Calculated properties

At the revTPSS level, ScHfSb in P4/nmm, no. 129 shows an electronic density of states near the Fermi level (within about 0.2 eV) of 0.828 states/eV per atom. At the DFT-PBEsol level, YScN2 in R-3m, no. 166 (remark: without LO-TO splitting) shows a highest phonon wavenumber at q = 0 (without LO–TO splitting) of 590 1/cm. According to r2SCAN+D3(BJ), BiAsSe3 in R3m, no. 160 has a me* of 0.21 m_0. At the DFT-r2SCAN level, AgC2N3 in Pnma, no. 62 (at 6 GPa) shows a hole effective mass mh* harmonically averaged over directions of 2.425 m_0. According to PET-OMat-S (machine-learned potential), Lu2InSi2 in Immm, no. 71 has an average volume per atom of 20.8 Å³/atom. According to DFT-r2SCAN, Rh3IrAl4 in P4/mmm, no. 123 (at 2.5 GPa) has an average volume per atom of 13.1 Å³/atom. At the rVV10 level, C34H22S4 in C2/m, no. 12 (at 1.5 GPa) (remark: doubtful) shows a me* of 1.56 m_0. At the vdW-DF2 level, B20 CoGe in P213, no. 198 (-1.2% biaxial strain in the (001) plane) shows an average volume per atom of 14.0 Å³/atom. At the vdW-DF-cx level, SrLa3Mg4 in P4/mmm shows an electronic density of states near the Fermi level (within about 0.4 eV) of 1.040 states/eV per atom. At the BLYP level, Nb2C in P-3m1 (+3.6% shear strain between [1-100] and [11-20]) shows an electronic density of states near the Fermi level (within about 0.2 eV) of 0.493 states/eV per atom and a Fermi velocity averaged over the Fermi surface of 2.841 10⁵ m/s. At the r2SCAN+D3(BJ) level, C18H12N4 in P-1, no. 2 (at 2 GPa) shows a hole effective mass mh* harmonically averaged over directions of 0.536 m_0. According to DFT-r2SCAN, Ni5Ag4 in I4/m, no. 87 has a mass per unit volume of 9.600 g/cm3, a mean nearest-neighbor separation of 2.481 Å, a lattice constant a of 9.473 Å, a cell parameter along the c axis of 2.794 Å and an average first-shell bond length around the Ni site of 2.602 Å.